Computed values

- Hf5Sn3Ge in P63/mcm: r²SCAN volume 20.7 Å³/atom
- Mg4MoRh5 in P4/mmm: r²SCAN real part of the dielectric constant at a wavelength of 633 nm -5.4, dielectric loss factor ε″ at 633 nm wavelength 19
- Ni2PdPt3 in P4/mmm: r²SCAN volume 13.8 Å³/atom
- Ag2CuLa in C2/c: r²SCAN Drude plasma frequency 3.22 eV, Fermi velocity v_F (rms) 3.65 ×10⁵ m/s, ρ·λ 18.9 ×10⁻¹⁶ Ω m², ħω_p,min 2.79 eV, largest principal value of ω_p 3.75 eV, product of bulk resistivity and mean free path (ρ_0λ) along the optimal axis 15.1 ×10⁻¹⁶ Ω m²